DFT results

r²SCAN+rVV10 run on Cd7ZnTe8 in F-43m, (210) surface, ending in half a plane of Cd over Te, from the bulk band edges finished: valence band maximum below the vacuum level = 5.6 eV
r2SCAN meta-GGA run on YbNi4Au in F-43m, no. 216, (100) facet, terminated by half a plane of Au, with 2 Ni beneath finished: E_vac − EF = 4.7 eV